Compound	Symmetry	Method	Calculated band gap [eV]
BiAs3O9	Cc	HSE06	4.59